Q: What does r2SCAN meta-GGA give for tetragonal Ca2Rh5GaSi2 [P4/mbm]?
A: The interband contribution to ε2 at 3 eV is 10 and the interband contribution to ε2 at 5 eV is 8.1.

Q: What does r2SCAN meta-GGA give for orthorhombic Ni6Cu5As [Immm]?
A: The interband contribution to ε2 at 0.5 eV is 63, the interband contribution to ε2 at 0.75 eV is 47, the interband contribution to ε2 at 1 eV is 39, the interband contribution to ε2 at 1.25 eV is 34, the interband contribution to ε2 at 1.5 eV is 27 and the interband contribution to ε2 at 2 eV is 17.

Q: What does r2SCAN meta-GGA give for monoclinic Zr5CS5 [C2/m]?
A: The interband contribution to ε2 at 3 eV is 3.7 and the interband contribution to ε2 at 5 eV is 7.8.

Q: What does r2SCAN meta-GGA give for tetragonal HfTiMnRh [P4mm]?
A: The interband contribution to ε2 at 3 eV is 24 and the interband contribution to ε2 at 5 eV is 13.

Task: estimate the r2SCAN meta-GGA result for orthorhombic Y2PdSn [Amm2].
Answer: interband contribution to ε2 at 3 eV 8.5 and interband contribution to ε2 at 5 eV 8.0

Task: estimate the r2SCAN meta-GGA result for hexagonal Ta4GaC2P [P-6m2].
Answer: interband contribution to ε2 at 3 eV 18 and interband contribution to ε2 at 5 eV 11

Task: estimate the r2SCAN meta-GGA result for trigonal Mg3Pt2 [P-3m1].
Answer: interband contribution to ε2 at 0.5 eV 49, interband contribution to ε2 at 0.75 eV 34, interband contribution to ε2 at 1 eV 19, interband contribution to ε2 at 1.25 eV 23, interband contribution to ε2 at 1.5 eV 22 and interband contribution to ε2 at 2 eV 14

Task: estimate the r2SCAN meta-GGA result for BaMg2RhGa [P4/mmm].
Answer: interband contribution to ε2 at 3 eV 14 and interband contribution to ε2 at 5 eV 4.9